| formula | symmetry | system | theory | remark | result |
|---|---|---|---|---|---|
| indium gallium oxide (amorphous, 1 In per 2 Ga) | - | O atom (neighbours Ga at 1.84 Å (which has 5 O), Ga at 1.94 Å (5 O), Ga at 2.16 Å (4 O); 2.45 Å from the defect) at an O vacancy holding two H (charge 0; as two H on metals; the missing O was bonded to 3 Ga; nearest metals Ga at 1.9 Å, Ga at 2.3 Å, Ga at 2.7 Å, Ga at 3.0 Å and Ga at 3.3 Å) | DFT (r2SCAN) | such values missed their lab check; a learned potential made the glass; includes a lasting rearrangement of the glass | C_Q(¹⁷O) 4.72 MHz; asymmetry parameter of the nuclear quadrupole interaction 0.44 |
| NbAs | I4<sub>1</sub>md | freestanding 0.68 nm (112) film, 6 atomic layers thick, inequivalent surfaces, Nb-terminated top covered by an ordered fluorine overlayer at 3.2 atoms nm⁻² | DFT (r2SCAN) | this method missed its lab check on elements' work functions; magnetic here, unlike the bulk, perhaps spuriously | average work function of the top and bottom surfaces 4.45 eV |
| layered hexagonal Al<sub>0.67</sub>Sc<sub>0.33</sub>N co-doped with 4.17 cat% Zn and 4.17 cat% Hf, held flat | - | zero stress, one Al<sub>28</sub>Sc<sub>16</sub>Hf<sub>2</sub>Zn<sub>2</sub>N<sub>48</sub> special quasirandom structure (SQS) | r2SCAN+rVV10 | not checked against measurements | ΔE vs. wurtzite (B4) 55.6 meV per formula unit |
| bare rutile SnO2(110) | - | ordered monolayer of the thiol C11H22S (R-SH → RS* + H*, R = undec-10-enyl, H* on a surface anion), 2.33 molecules per nm², 1 per cell | r2SCAN+rVV10 on rev-vdW-DF2 geometries | this kind of calculation missed its lab check; sensitive to the slab's thickness; such changes were mostly too negative | ΔWF upon coating (vacuum-level offset, band bending not included) -0.89 eV |
| HfZrO<sub>4</sub> | Pc | carbon at the oxygen position (CO), at an O site coordinated by 2 Hf and 2 Zr (mean distance 2.19 Å), magnetic moment 1 μB in charge state +3 and 0 μB in charge state +2 | DD-r2SCAN + one-dimensional multiphonon theory with HSE06 coupling | it has rearranged away from the named sites; other routes probably dominate; such values missed their lab check badly, and real capture can be far faster | direct MPE electron capture cross section at 300 K (initial charge +3) 1.6e-21 cm² |
| amorphous In-Ga oxide (In:Ga = 2:1) | - | In atom (bonded to 5 O at 2.07 to 2.33 Å), defect-free, quenched sample 8 | DFT (r2SCAN) | such values missed their lab check, which had only other elements; a learned potential made the glass | ¹¹⁵In quadrupolar coupling constant C_Q 378 MHz; asymmetry parameter of the nuclear quadrupole interaction 0.78 |
| amorphous InGaZnO_x (In/Ga/Zn molar ratio 1/4/1) | - | O atom (bonded to 2 Ga at 1.78 to 1.80 Å), quenched structure 6, no defects | HSE06 on r2SCAN geometries | such values missed their lab check; a learned potential made the glass | C_Q(¹⁷O) -5.56 MHz |
| α-cristobalite SiO<sub>2</sub>(101) surface with a single-silanol density of 4.9 nm⁻² | - | reaction O-WF5* + AlEt3 → O-WEtF4* + AlEt2F (ligand swap with a co-reactant; following O-H* + WF6 → O-WF5* + HF; the grafted W is bonded to one O of the surface), 1.63 nm² simulation cell | transition-state theory on HSE06-D3(BJ)//r2SCAN+rVV10 | not checked against measurements; the products lie above the transition state | log10 k<sub>ads</sub>→TS (k in s⁻¹) at 100 °C 3.3; log10 k<sub>ads</sub>→TS (k in s⁻¹) at 200 °C 5.1; log10 k<sub>ads</sub>→TS (k in s⁻¹) at 300 °C 6.3; log10 k<sub>ads</sub>→TS (k in s⁻¹) at 400 °C 7.1 |